{"compound": "NiCd3", "space_group": "Pm-3m, No. 221", "method": "LDA", "DOS within ~0.2 eV of E_F [states/eV per atom]": 0.398, "average v_F [10⁵ m/s]": 8.787, "polycrystalline shear modulus in the Voigt-Reuss-Hill approximation [GPa]": 34.59, "E_VRH [GPa]": 94.36, "c11 [GPa]": 141.5, "c12 [GPa]": 102.7}
{"compound": "Be5Fe", "space_group": "F-43m, No. 216", "system": "-3% uniaxial strain along [001]", "method": "r2SCAN", "atomic volume [Å3/atom]": 8.3}
{"compound": "Ti5Ta", "space_group": "P-62m", "system": "+1.2% uniaxial strain along [0001]", "method": "EAM (force field)", "atomic volume [Å3/atom]": 17.9}
{"compound": "WAl5", "space_group": "R32, No. 155", "system": "+2% biaxial strain in the (10-10) plane, other dimensions held", "method": "PBEsol", "DOS within ~0.2 eV of E_F [states/eV per atom]": 0.277, "strain energy E_s [meV atom⁻¹]": 11.90, "mean biaxial stress (tension positive) [GPa]": 6.171}
{"compound": "In4P", "space_group": "P-3m1, No. 164", "method": "PET-MAD-S 1.6 (machine-learned potential)", "remark": "without LO-TO splitting", "maximum zone-center phonon frequency (no LO-TO splitting) [cm-1]": 190}
{"compound": "Ti3RuRh2", "space_group": "P4/mmm, No. 123", "method": "PET-OMat-S (machine-learned potential)", "bulk modulus B [GPa]": 186}
{"compound": "Rb4Te3Se", "space_group": "Pm, No. 6", "system": "+3% biaxial strain in the (001) plane", "method": "GLLB-SC", "effective mass of electrons [m₀]": 1.03}
{"compound": "AsFI2", "space_group": "Cm, No. 8", "method": "mTASK", "effective mass of electrons [m₀]": 0.60}
{"compound": "CuHfNS", "space_group": "R-3m, No. 166", "method": "PET-OMat-S (machine-learned potential)", "minimum optical phonon frequency ω_min at the Γ point (imaginary modes negative) [cm-1]": 71.80}
{"compound": "C8H14O6Te2", "space_group": "P-1, No. 2", "method": "rVV10", "effective mass of electrons [m₀]": 1.82}
{"compound": "C8O4S2", "space_group": "Pnnm, No. 58", "system": "on the lattice of C8O4Se2", "method": "r2SCAN+D3(BJ)", "hole effective mass m_h* harmonically averaged over directions [m₀]": 1.593}
{"compound": "Ti3SSe3Te2", "space_group": "P3m1", "system": "on the lattice of Hf3SSe3Te2", "method": "r2SCAN+D3(BJ)", "mean NN distance [Å]": 2.612, "mean Ti-site bond distance (CN = 6) [Å]": 2.649}
{"compound": "GaP5", "space_group": "Cc, No. 9", "system": "at 6 GPa", "method": "rev-vdW-DF2", "DOS within ~0.4 eV of E_F [states/eV per atom]": 0.252}
{"compound": "tetragonal rutile vanadium(IV) oxide", "system": "+1.5% shear strain between [110] and [001]", "method": "PBEsol+U", "DOS within ~0.2 eV of E_F [states/eV per atom]": 0.541, "spin polarization near the Fermi level [%]": 100, "maximum spin magnetic moment on a single atom [Bohr magnetons]": 1.181}
{"compound": "Ba3Cu6SiGe2", "space_group": "C2/m, No. 12", "system": "+2.25% biaxial strain in the (001) plane", "method": "PBEsol", "remark": "doubtful", "strain energy E_s [meV atom⁻¹]": 12.29}
{"compound": "scandium dioxide", "space_group": "C2/m, No. 12", "method": "HSE06", "atomic volume [Å3/atom]": 10.5}